Calculated properties

[AM05] Pb2Ru2N3F3 (Fmm2, orthorhombic): calculated energy gap = 0.00 eV
[PBE+D3(BJ)] SiC3 (Pmm2), at 8 GPa: calculated energy gap = 0.00 eV
[GGA-PBEsol] TiMoSi (P-62m, hexagonal): calculated energy gap = 0.00 eV
[MS2] SnO2 (P4_2/nmc, tetragonal): calculated energy gap = 1.21 eV [experiment: SnO2 (P42/mnm): band gap = 3.5 eV (n-type electrode)]
[HSE06@PBE] Ba2LaRuO6 (P-1, triclinic), -1% uniaxial strain along [100]: calculated energy gap = 2.15 eV
[GGA-PBEsol] ordered Sn0.5Ge0.5Se (R-3m, rhombohedral), -0.5% biaxial strain in the (0001) plane: calculated energy gap = 0.00 eV
[r²SCAN] Al2PAs (P3m1), -1% biaxial strain in the (0001) plane: calculated energy gap = 1.60 eV
[LDA] Si2CGe (P3m1): calculated energy gap = 0.00 eV
[PBE+D3(BJ)] GeSi2N4 (Pm, monoclinic), -2.4% biaxial strain in the (100) plane: calculated energy gap = 3.67 eV
[PBE+D3(BJ)] LaLuO3 (P3m1, trigonal), -1.2% biaxial strain in the (0001) plane: calculated energy gap = 4.23 eV [experiment: unstrained LaLuO3 (perovskite, Pnma): optical gap = 5.6 eV]
[AM05] RuNbN2 (P4/mmm, tetragonal), at 3 GPa: calculated energy gap = 0.00 eV
[LDA] NiAuAg6In4 (Cm, monoclinic), +2% biaxial strain in the (010) plane: calculated energy gap = 0.00 eV